Formula & System & Theory & Remark & Result \\
\hline
bare Cu(111) surface & reaction Hf(NO3)4 → HfN4O12* (with its ring open) at a full inhibitor layer of aniline (bound by aniline → C6H6N* + ½ H2; 5.4 per nm²), less one molecule per cell,, surface cell area 1.48 nm², p = 10 Pa & transition-state theory on rev-vdW-DF2//r²SCAN+rVV10 & not checked against measurements; from a constrained structure, not a true saddle; the top may be a constrained point on the way into the layer; with estimated vibrations & Arrhenius activation energy at 250 °C, relative to the adsorbed state 2.10 eV; log10(k/s⁻¹) from the adsorbed state at 250 °C -6.9; log10 of the backward rate constant (s⁻¹) at 250 °C -1.7; log10 of the forward turnover frequency in s⁻¹ at 250 °C, neglecting the reverse reaction -17.2 \\
clean (100) surface of TiN & reaction HfCl4 → HfCl3* + Cl* at a full inhibitor layer of pyridine (bound by pyridine → C5H4N* + ½ H2; 4.5 per nm²), surface cell area 1.78 nm², p = 10 Pa & transition-state theory on rev-vdW-DF2//r²SCAN+rVV10 & not checked against measurements; from a constrained structure, not a true saddle; other bonds change too; the inhibitors move aside, over an unknown barrier; the top may be a constrained point on the way into the layer; with estimated vibrations & Arrhenius activation energy at 250 °C, relative to the adsorbed state 1.90 eV; log10(k/s⁻¹) from the adsorbed state at 250 °C -5.3; log10 of the backward rate constant (s⁻¹) at 250 °C 1.3; log10 of the forward turnover frequency in s⁻¹ at 250 °C, neglecting the reverse reaction -15.6 \\
AlN(0001) fully covered by NH$_{2}$ and NH$_{3}$ in a 3:1 ratio, one per top Al site & reaction N-H* + MoO2(acac)2 → N-MoO2(acac)* + Hacac (MoO2(acac)2 = bis(acetylacetonato)dioxomolybdenum), surface cell area 1.00 nm², p = 10 Pa & transition-state theory on r²SCAN+rVV10 & this method missed its lab check on sticking probabilities; a higher saddle may lie on the way; an unconfirmed saddle; an upper limit; crowded by its periodic images; from a constrained structure, not a true saddle; the polar slab has an unscreened field & Arrhenius activation energy at 250 °C, relative to the adsorbed state 1.83 eV; log10 of the attempt frequency for reaction from the adsorbed state in s⁻¹ at 250 °C 11.7; log10(k/s⁻¹) from the adsorbed state at 250 °C -5.9 \\
a-HfO$_{2}$ (6.7 OH/nm²) & reaction O-H* + Hf(MeCp)2Me2 → O-Hf(MeCp)2Me* + CH4 (Hf(MeCp)2Me2 = dimethylbis(methylcyclopentadienyl)hafnium) at a full inhibitor layer of acetic acid (bound by AcOH + OH* → C2H3O2* + H2O; 6.7 per nm²), less one molecule per cell,, surface cell area 1.19 nm², p = 10 Pa & transition-state theory on rev-vdW-DF2//r²SCAN+rVV10 & not checked against measurements; a surface atom is drawn up, over an unknown barrier; an unconfirmed saddle; one patch of a glass that a learned potential made; with estimated vibrations & Arrhenius activation energy at 250 °C, relative to the adsorbed state 1.38 eV; log10(k/s⁻¹) from the adsorbed state at 250 °C -0.9; log10 of the backward rate constant (s⁻¹) at 250 °C -10.9; lg of the reactive collision probability at the surface at 250 °C -13.7 \\
a-SiO$_{2}$ (4.1 OH/nm²) & reaction Ru(tmm)(CO)3 → Ru(tmm)(CO)2* + CO (Ru(tmm)(CO)3 = tricarbonyl(trimethylenemethane)ruthenium) at a full inhibitor layer of (dimethylamino)trimethylsilane (bound by SiMe3(NMe2) + H* → SiC3H9* + C2H7N; 2.8 per nm²), less one molecule per cell,, surface cell area 1.45 nm², p = 10 Pa & transition-state theory on rev-vdW-DF2//r²SCAN+rVV10 & not checked against measurements; one patch of a glass that a learned potential made; the slab has a lower form; with estimated vibrations & Arrhenius activation energy at 250 °C, relative to the adsorbed state 1.83 eV; log10(k/s⁻¹) from the adsorbed state at 250 °C -5.7; log10 of the backward rate constant (s⁻¹) at 250 °C 8.9; Arrhenius activation energy of the gaseous product's desorption step, 250 °C 0.22 eV; log10 k in s⁻¹ for the product desorption step at 250 °C 13.0; lg of the reactive collision probability at the surface at 250 °C -19.3 \\
bare Ru(0001) surface & reaction [C5H5N]* + Ru(PhEt)(Et-chd) → [C5H5N]Ru(PhEt)* + Et-chd (Ru(PhEt)(Et-chd) = (1-ethyl-1,4-cyclohexadiene)(ethylbenzene)ruthenium) at a full inhibitor layer of pyridine (bound by pyridine → pyridine*; 2.5 per nm²), surface cell area 1.57 nm², p = 10 Pa & transition-state theory on rev-vdW-DF2//r²SCAN+rVV10 & not checked against measurements; from a constrained structure, not a true saddle; with estimated vibrations & Arrhenius activation energy at 250 °C, relative to the adsorbed state 2.06 eV; log10(k/s⁻¹) from the adsorbed state at 250 °C -4.8; lg of the reactive collision probability at the surface at 250 °C -16.2 \\
2×1-reconstructed Si(100) with both atoms of each dimer terminated by one Cl apiece & reaction HfCl4 → HfCl4 (which only trades Cl with the surface, and is left with no bond to it), surface cell area 1.18 nm², p = 10 Pa & transition-state theory on optB88-vdW//r²SCAN+rVV10 & r2SCAN+rVV10 missed its lab check on sticking probabilities & Arrhenius activation energy at 250 °C, relative to the adsorbed state 0.80 eV; log10(k/s⁻¹) from the adsorbed state at 250 °C 3.5; log10 of the forward turnover frequency in s⁻¹ at 250 °C, neglecting the reverse reaction -5.3 \\
a-Al$_{2}$O$_{3}$ (7.2 OH/nm²) & reaction [C2H5O]* + Mo(NtBu)2(NMe2)2 → NMe2* + [C2H5O]Mo(NtBu)2(NMe2) (Mo(NtBu)2(NMe2)2 = bis(tert-butylimido)bis(dimethylamido)molybdenum) at a full inhibitor layer of ethanol (bound by EtOH + OH* → C2H5O* + H2O; 5.4 per nm²), less one molecule per cell,, surface cell area 1.11 nm², p = 10 Pa & transition-state theory on optB88-vdW//r²SCAN+rVV10 & not checked against measurements; crowded by its periodic images; from a constrained structure, not a true saddle; one patch of a glass that a learned potential made; the constraint may raise the top; the slab has a lower form; with estimated vibrations & Arrhenius activation energy at 250 °C, relative to the adsorbed state 1.82 eV; log10(k/s⁻¹) from the adsorbed state at 250 °C -9.5 \\